β-Si3N4(0001) with 6.0 NH2/nm² and 6.0 NH/nm², band of the N-H stretch of weakly hydrogen-bonded NH bonded to Ru and Si (one mode per cell) at the reacting site after the step N-H* + RuCp2 → N-Ru(C5H5)* + CpH, in-plane cell area of 1.5 nm²
functional: rev-vdW-DF2
remark: such values missed their lab check in r2SCAN+rVV10; the product may have lower forms
harmonic frequency: 3420 cm-1

amorphous In-Ga-Zn-O (In:Ga:Zn = 5:1:3), In atom (bonded to 4 O; to 5 O without the defect; 2.02 Å from the defect) at an O vacancy (charge 0; the missing O was bonded to 2 In and 2 Zn; nearest metals Zn at 1.6 Å, Zn at 1.7 Å, In at 2.0 Å, In at 2.3 Å and Ga at 3.3 Å)
functional: HSE06 on r2SCAN geometries
remark: such values missed their lab check, which had only other elements; a learned potential made the glass; the structure isn't a minimum in HSE06
nuclear quadrupole interaction constant C_Q(¹¹⁵In): 209 MHz

third intermediate in the aqueous cleavage of the Ge-O bond of Ge(OH)3-OGe(OH)3 (a cluster model of GeO2) by oxalic acid, 3 further explicit waters, etchant at 1 mol/L, associative path; at this point: adduct
functional: ωB97M-V/SMD//B3LYP-D4
Wiberg bond order (WBO) of the germanium–oxygen bond to the leaving group: 0.64
q_IAO(central Ge): 1.70 e
IAO atomic charge on the departing O atom: -0.94 e

AlRu (Pm-3m), Br hopping between interstitial positions, in 1 bar HBr + 1 bar H2, dilute limit assumed, compound phases excluded
functional: r2SCAN + harmonic transition-state theory
remark: not checked against measurements; the small cell strains the interstitial, raising its energy; the small cell strains the saddle, raising its energy
log₁₀ of the permeability Φ (atoms m⁻¹ s⁻¹) at 100 °C: -95.2
log₁₀ of the permeability Φ (atoms m⁻¹ s⁻¹) at 400 °C: -45.2
log₁₀ of the permeability Φ (atoms m⁻¹ s⁻¹) at 800 °C: -21.9

*CH3CH2OH → *CH2CH2OH + *H on C6H6*-precovered Mo(110), 1.7 C6H6* nm⁻², in-plane cell area 1.75 nm²
functional: optB88-vdW//rev-vdW-DF2
remark: the same calculation in rev-vdW-DF2 missed its lab check on clean surfaces' barriers; the clean surface's cell may differ in width
change in transition-state energy from the clean surface, with both energies relative to the gas: 0.20 eV

unpassivated (110) face of rutile-structured GeO2, ordered monolayer of the thiol C8H18S (R-SH → RS* + H*, R = octyl, H* on a surface anion)
functional: BEEF-vdW on rev-vdW-DF2 geometries
remark: not checked against measurements; sensitive to the slab's thickness; a small difference, which magnifies errors; at one density or more, not every molecule is bonded to the surface; at one density or more, protons moved, so the layer isn't quite the equation's product
differential reaction energy per molecule from 3.74 to 4.20 molecules/nm² (negative = favorable): -2.6 eV

hydroxylated m-HfO2(001) at a bridging OH coverage of 7.6 nm⁻², Al atom (in AlCl2; bonded to 2 Cl, and to 3 O of the surface) of the adsorbed product of the step O-H* + AlCl3 → O-AlCl2* + HCl, surface coverage 0.95 nm⁻²
functional: PBEsol ΔSCF on r2SCAN+rVV10 geometries
remark: not checked against measurements; the product may have lower forms
Al 2p3/2 binding energy shift relative to Al bonded to 3 Cl in gas-phase AlCl3: -3.33 eV

aqueous-phase silicon–nitrogen bond hydrolysis assisted by NH3 in silicon nitride modeled as the Si(NHSiH3)(NH2)2-NHSiH3 cluster, microsolvated by 3 extra waters, 1 mol/L etchant, associative route
functional: LC-ωPBE-D3(BJ)/SMD//B3LYP-D4
remark: this method missed its lab check; the change with temperature is unreliable; ωB97M-V's Si-N barriers are far below those from measured etch rates
lg(k/s⁻¹) per bond from Eyring theory at 80 °C and c(etchant) = 1 mol/L: 1.6

OZn, Cu–Si defect pair (Cu(Zn)–Si(Zn)), charge +2, spin 1/2, about C1 symmetry, nucleus: Cu with 3 O at 1.88 to 1.89 Å, part of the defect and with the most spin
functional: r2SCAN on HSE06 geometries
net unpaired spin inside the atomic Voronoi polyhedron: 0.649 electrons

As_2O≡Ga• defect near the interface of Al2O3 on cation-ended In0.5Ga0.5As(001), 0.5 Å into the In0.5Ga0.5As from interface 1, the upper cation-terminated (001) face of In0.5Ga0.5As against Al2O3, total charge 0, reaction: Ga-H + H′2 → Ga-H′ + HH′
functional: r2SCAN+rVV10 + transition-state theory with a kT/h prefactor
remark: one path at one site in one model; not checked against measurements
log10 kf (kf in s⁻¹, ZPE-corrected) at 125 °C: -4.5
log10 kf (kf in s⁻¹, ZPE-corrected) at 400 °C: 2.8
zero-point-corrected log10 of the reverse reaction rate in s⁻¹ at 125 °C: -4.0
zero-point-corrected log10 of the reverse reaction rate in s⁻¹ at 400 °C: 3.1

AlN, Sc–Si defect pair (Sc(Al)–Si(Al)), charge 0, spin 1/2, about C1 symmetry, nucleus: Al with 4 N at 1.87 to 1.94 Å, 2.97 Å from the atom with the most spin
functional: HSE06
remark: the isotropic part lacks core polarization
smallest-magnitude principal value of the ²⁷Al hyperfine tensor: -6.20 MHz
²⁷Al principal hyperfine constant Aii (middle in magnitude): -6.38 MHz
largest-magnitude principal value of the ²⁷Al hyperfine tensor: 13.3 MHz

junction of amorphous HfO2 and amorphous SiO2 between TiN(001) slabs with its oxygen content raised by 1.7 atoms per square nanometer, Si atom (bonded to 3 O at 1.61 to 1.66 Å and 1 Si at 2.41 Å; 1.4 Å from the defect's centre; 5.3 Å into the amorphous SiO2 from the electrode's outer plane) at an O vacancy (4.1 Å into the amorphous SiO2 from the electrode's outer plane) in a stack
functional: LAK ΔSCF on r2SCAN geometries
remark: atoms' shifts narrowly missed their lab check; one small model of the interface; the stack has a lower, rebuilt form; the shift's zero is unsure by a few tenths of an eV; the frozen core made Si's shifts 12% too large in test molecules
shift in the silicon 2p core-electron binding energy from its mean between 3 and 5.5 Å from the metal in defect-free amorphous SiO2: -0.16 eV

ZrO2 + 6.25 at.% Ce (cation basis), orthorhombic Pbca, antipolar, in-plane lattice fixed to the polar phase's (001) plane at +2% biaxial strain, most stable orientation of this phase, one Zr30Ce2O64 special quasirandom structure
functional: LDA
remark: not checked against measurements
energy relative to the polar orthorhombic Pca2_1 film: -16.0 meV per formula unit

low-cristobalite SiO2 (101) facet carrying trimethylsilyloxy groups at 2.4/nm² and OH at 2.4/nm², C atom (in a molecule with no bond to the surface; bonded to 3 H and C) of intact adsorbed butanal, surface coverage 0.61 nm⁻²
functional: r2SCAN on r2SCAN+rVV10 geometries
remark: one of several forms of this termination; at best metastable, as a reacted form is lower
ground-state Bader charge of C: 0.07 e
net Bader charge of the core-ionized carbon atom, core-hole charge included: -1.09 e
core-hole-induced increase in the adsorbate's Bader electron count (overestimates CT): 0.06

near-interface Si dangling bond backed by three O, SiO2 on Si(001), 3.1 Å into the amorphous SiO2 from interface 1, total charge 0, reaction: Si-F + H2O → Si-OH + HF
functional: HSE06 + transition-state theory with a kT/h prefactor
remark: one path at one site in one model; not checked against measurements
log10 kf (kf in s⁻¹, ZPE-corrected) at 125 °C: -4.0
log10 kf (kf in s⁻¹, ZPE-corrected) at 400 °C: 3.2
zero-point-corrected log10 of the reverse reaction rate in s⁻¹ at 125 °C: 0.6
zero-point-corrected log10 of the reverse reaction rate in s⁻¹ at 400 °C: 5.9

corundum (Al2O3), substitutional As on the O site (As(O)), μ_tot(q = +2) = 1 μB, μ_tot(q = +1) = 0 μB
functional: r2SCAN + one-dimensional multiphonon theory with HSE06 coupling
remark: one charge is never the lowest (negative U); such values missed their lab check badly, and real capture can be far faster
hole capture cross section by direct multiphonon emission at 300 K for the defect in charge state +1: 1.5e-20 cm²

C-type O3Y2, F–N defect pair (F(O)–N(O)), charge +1, spin 1/2, about C1 symmetry, nucleus: O with 4 Y at 2.26 to 2.30 Å, 2.95 Å from the atom with the most spin
functional: HSE06
isotropic ¹⁷O hyperfine constant A_iso: -4.45 MHz
¹⁷O anisotropic hfi parameter (A∥ − a)/2: -3.73 MHz
electric quadrupole interaction constant eQV_zz/h of O-17: -0.62 MHz
asymmetry parameter η: 0.07
net unpaired spin inside the atomic Voronoi polyhedron: 0.021 electrons
s contribution to the site's PAW-sphere spin magnetisation: 0.001 electrons

Ni2Si (Pnma), free-standing 1.05 nm diameter [010] nanowire, modeled as a periodic Ni20Si10 cell of 30 atoms
functional: PBEsol on rescaled r2SCAN geometries
remark: this method missed its lab check on elements' work functions
work function: 4.70 eV

vitreous TeO2, reaction Te-O + NH3 → Te-NH2 + H-O of one molecule with one Te-O bond, one site chosen for a low-lying TS, d(Te–O) = 1.95 Å, ∠Te–O–Te = 134°, 4 O on the attacked Te, 2 Te on the leaving O
functional: transition-state theory on r2SCAN+rVV10
remark: not checked against measurements; a learned potential made the glass; leaves out any barrier to the bond's final parting; no tunnelling or back reaction
common logarithm of the preexponential factor A in s⁻¹ (T = 900 °C, zero-point contribution included): 13.9

gas-phase ligand exchange between TaH3Cl2 and AlH3 to form TaH4Cl and AlH2Cl
functional: r2SCAN-D4//ωB97X-D3(BJ)
remark: not checked against measurements
enthalpy of reaction at 298 K: 48.4 kJ/mol

gas-phase ligand exchange Ni(EtCp)2 + Al(CH3)3 → Ni(EtCp)(CH3) + Al(EtCp)(CH3)2
functional: transition-state theory with Eckart tunneling on r2SCAN-D4//ωB97X-D3(BJ)
remark: not checked against measurements
log₁₀[k∞(100 °C)/(cm³ molec⁻¹ s⁻¹)]: -24.6
log₁₀[k∞(200 °C)/(cm³ molec⁻¹ s⁻¹)]: -21.2
log₁₀[k∞(300 °C)/(cm³ molec⁻¹ s⁻¹)]: -19.0
log₁₀[k∞(400 °C)/(cm³ molec⁻¹ s⁻¹)]: -18.1

transition state of the gas-phase protolysis TaH2(NH2)Cp2 + NH3 → TaH(NH2)2Cp2 + H2, singlet-state reaction
functional: ωB97X-D3(BJ)
forming-bond distance r(H–H): 0.91 Å
Mayer bond index of the incipient H–H bond: 0.51

gas-phase oxidative addition Rh(hfac)(CO)2 + SiH2Cl2 → Rh(SiH2Cl)(hfac)Cl(CO)2, hfac: hexafluoroacetylacetonate
functional: ωB97X-D3(BJ)
remark: a species has a lower, rearranged form
reaction entropy change ΔS at 298 K and a pressure of 1 bar: -172.3 J/(mol K)
change in zero-point energy on reaction: 2.6 kJ/mol

transition state for the gas-phase ligand-exchange reaction AlHF2 + SiH4 → AlH2F + SiH3F, singlet-state reaction
functional: ωB97X-D3(BJ)
absolute value of the imaginary frequency: 314 cm-1
Al–Si distance for the extra bond between the two reactants: 2.76 Å
Al-Si Mayer bond order (extra bond between the reactants): 0.20
sum of Hirshfeld atomic charges Σq over the fragment from reactant 1: -0.05 e

amorphous In-Ga-Zn-O (In:Ga:Zn = 1:3:6), hydroxyl's H at interstitial H (charge +1)
functional: r²SCAN
remark: such values missed their lab check, which had only other elements; a learned potential made the glass; some sites aren't minima in HSE06; some sites include a lasting rearrangement of the glass
²H C_Q magnitude (mean of the 3 sites on O bonded to 1 In and 1 Zn): 0.260 MHz
²H C_Q magnitude (mean of the 6 sites on O bonded to 1 In and 2 Zn): 0.218 MHz
size of the quadrupole coupling C_Q of ²H, mean over the 8 sites where its O is bonded to 3 Zn: 0.214 MHz

indium gallium oxide (amorphous, 1 In per 5 Ga), O atom (bonded to 2 In and 1 Ga; 2.63 Å from the defect) at interstitial H (charge -1; as H on metal; nearest metals Ga at 1.7 Å, In at 1.8 Å, Ga at 2.3 Å, In at 2.8 Å and Ga at 3.6 Å)
functional: HSE06 on r2SCAN geometries
remark: such values missed their lab check; a learned potential made the glass; usually not the lowest form at this charge
electric quadrupole coupling constant C_Q of the O-17 nucleus: 4.48 MHz

ordered Hf0.5Zr0.5O2 (P21), substitutional Er on the Zr site (Er(Zr)), alloy with ordered site occupancies
functional: r2SCAN with HSE06 band edges
remark: this method missed its lab check
maximum stable charge state, q_max: 1 e
minimum stable charge state: -1 e

reaction Ni(iPr-dad)2* → Ni(iPr-dad)* + iPr-dad* on Ni/Si-terminated NiSi(111) precovered with 0.6 iPr-dad per nm², 1.54 nm² cell, iPr-dad: 1,4-diisopropyl-1,4-diazabutadiene
functional: harmonic transition-state theory on RPBE//rev-vdW-DF2
remark: the layer rearranges into a higher form than its reference, and a lower one may exist; any barrier to entering the layer is left out; DFT didn't follow the whole path; may be too fast, as any rise to the separated fragments isn't counted
log10 γ (reaction probability per gas-phase collision with the surface, no blocking by the layer, 300 °C): -32.1

gaseous AlBrI, name: bromoiodoaluminium
functional: binary-encounter-Bethe (BEB) theory on G0W0 levels//ωB97X-D3(BJ)
remark: not checked against measurements
total electron-impact ionization cross section at 10 eV: 0.239 Å²
total electron-impact ionization cross section at 12 eV: 1.40 Å²
total electron-impact ionization cross section at 15 eV: 4.06 Å²
total electron-impact ionization cross section at 20 eV: 7.57 Å²
total electron-impact ionization cross section at 30 eV: 11.4 Å²
total electron-impact ionization cross section at 50 eV: 13.3 Å²

diffusion of the pair of substitutional As and a vacancy on Si sites along the (114)[1-10] symmetric tilt grain boundary in C11b WSi2
functional: GGA-PBEsol
remark: not checked against measurements
migration barrier along [1-10]: 1.98 eV
migration barrier along [22-1]: 3.04 eV
migration barrier along the easiest direction, referenced to bulk: 0.98 eV
migration barrier in the easiest direction minus the bulk's, plus the segregation energy: -1.18 eV

aqueous cleavage of the Si-C bond of the corner unit SiH-CH2 of the Si4(CH2)6 cage, H-terminated at its other corners (cluster model of SiC), by HF2⁻, microsolvated by 3 additional H2O, c(etchant) = 1 mol/L, direct path without an adduct
functional: PBE0-D3(BJ)/SMD//B3LYP-D4
remark: this method missed its lab check
ΔGRC relative to isolated reactants (T = 25 °C): 27.2 kJ/mol
relative free energy of the transition state with respect to the separated reactants, Si-F forms, Si-C breaks and H transfers, 25 °C: 167.7 kJ/mol
relative Gibbs energy of the post-reaction complex (25 °C, separated reactants as zero): -39.8 kJ/mol

antipolar orthorhombic (Pbca) ZrO2 with Se on 3.12% of the anion sites, supercell of Zr32O62Se2, σij = 0 for all components
functional: r2SCAN+rVV10
mean Bader charge on Zr atoms: 2.66 e
mean Bader charge on O atoms: -1.34 e
mean Bader charge on Se atoms: -1.02 e